DFT-r2SCAN run on Ti4CoGe (P4/mcc) finished: states at the Fermi level = 1.23 per eV per atom
DFT-r2SCAN run on rhombohedral Cu2 La3 Pt7 (No. 166) finished: states at the Fermi level = 0.54 per eV per atom
DFT-r2SCAN run on ThOs2 (Fd-3m) finished: states at the Fermi level = 0.77 per eV per atom
DFT-r2SCAN run on monoclinic Ga1 Ge2 Sr8 (No. 12) finished: states at the Fermi level = 0.37 per eV per atom
DFT-r2SCAN run on rhombohedral Ni5 Sr2 Zn12 (No. 166) finished: states at the Fermi level = 0.47 per eV per atom
DFT-r2SCAN run on tetragonal La1 Pt3 Si1 (No. 107) finished: states at the Fermi level = 0.55 per eV per atom
DFT-r2SCAN run on tetragonal Au3 Ca2 Cu1 Zn4 (No. 115) finished: states at the Fermi level = 0.39 per eV per atom
DFT-r2SCAN run on monoclinic Ce6 N1 O5 (No. 12) finished: states at the Fermi level = 0.48 per eV per atom